Simulation summary

FeN, (110) film, about 9 Å thick, with Al for the outermost Fe | DFT (PBE) | DOS near EF (about ±0.2 eV): 0.409 states/eV per atom
TiS in P-6m2, (11-20) surface, 11.2 Å film | DFT-LDA | DOS near EF (about ±0.2 eV): 0.862 states/eV per atom
HfZrNbN3 in P3m1, #156 | DFT (r2SCAN) | DOS near EF (about ±0.2 eV): 0.331 states/eV per atom
ordered W0.5Mo0.5Si2 in Cmmm, #65 | r2SCAN+SOC | DOS near EF (about ±0.2 eV): 0.067 states/eV per atom
γ′-TaCo3, (111) surface plane, 6.2 Å thick film | DFT (PBE) | DOS near EF (about ±0.2 eV): 1.685 states/eV per atom
In2GaN2As in P3m1, #156 | DFT (PBEsol) | DOS near EF (about ±0.2 eV): 0.206 states/eV per atom
beta-strontium disilicide in I4_1/amd, #141, (110) surface plane, 4.7 Å thick film | PBE+D3 | DOS near EF (about ±0.2 eV): 0.341 states/eV per atom
Cu3Sn in P63/mmc, (0001) surface, 4.2 Å film | DFT (PBEsol) | DOS near EF (about ±0.2 eV): 0.481 states/eV per atom